Computed values

Calculations on S on O's site next to Sn on Hf's site in monoclinic HfO2 (P21/c) (charge +1, spin 1/2, on the O site with 3 Hf at a mean 2.08 Å, about C1 symmetry, nucleus: Hf with 6 O at 2.03 to 2.23 Å and 1 S at 2.82 Å, 2.82 Å from the atom with the most spin) with HSE06 (remark: this charge is never the stable one; the isotropic part lacks core polarization) yield an A<sub>iso</sub>(¹⁷⁷Hf) of 7.17 MHz and a dipolar ¹⁷⁷Hf hyperfine coupling constant T (A∥ = a<sub>iso</sub> + 2T) of 4.13 MHz.